DFT results

Compound, Space group, System, Theory, Remark, Surface energy γ [J m-2], measured
Sc3PbBiTe, P63mc, (20-21) surface, r²SCAN+rVV10, -, 1.01, -
CsHg2AlTe4(01-13), "P3121, #152", -, r²SCAN, -, 0.20, -
U2Cr2C3(201), "C2/m, #12", ISPIN = 1, PBEsol, -, 2.76, -
CsTlGe2Te4(11-1), "P21/c, #14", -, r²SCAN+rVV10, -, 0.29, -
Sr2AlIrO6(110), "Fm-3m, #225", -, r²SCAN, -, 1.48, -
Fe8Sn, R-3, (10-11) surface, r²SCAN, -, 2.00, -
Bi2Sb, Pmma, (010) surface, r²SCAN+rVV10, -, 0.34, -
rocksalt SnAs(100), "Fm-3m, #225", -, r²SCAN, -, 0.38, -
Cs3NbTe4(101), "Pnma, #62", -, r²SCAN+rVV10, -, 0.26, -
LiSrB2(103), "I4/mmm, #139", -, r²SCAN+rVV10, -, 0.38, -
Hf2TiNbN4(01-15), "R-3m, #166", -, r²SCAN, -, 1.89, -
MAX-phase Ti2GaN(10-11), -, -, PBEsol, -, 2.13, -
post-perovskite Al2O3(041), -, -, r²SCAN, perhaps lowered by a distortion, 2.92, Al2O3 (phase not stated): mean surface energy = 0.9 J/m²
Li2HfPt2Ag(103), "P4/mmm, #123", -, PBEsol, -, 1.28, -
SnGe5O12(10-13), "P-31m, #162", -, r²SCAN, -, 1.11, -
TlInS2, R-3m, (0001) surface, r²SCAN, -, 0.17, -
LaBiO2Te(131), "Cmcm, #63", -, r²SCAN, -, 0.60, -
SrMg2O3, Immm, (010) surface, r²SCAN, -, 1.08, -
FeAu2RhO4, R-3m, (0001) surface, r²SCAN+U, may be polar, 1.16, -
LaSnS(110), "P4/nmm, #129", -, r²SCAN+rVV10, -, 0.79, -
Cs6AuCd(011), "Amm2, #38", -, r²SCAN+rVV10, -, 0.12, -
Sn3S4(210), "Pm-3m, #221", -, r²SCAN+rVV10, perhaps lowered by a distortion, 0.23, -
Ti5NbC6(10-1), "C2/m, #12", -, r²SCAN, -, 1.68, -
AgCd2InSb4(010), "Pc, #7", -, r²SCAN, -, 0.36, -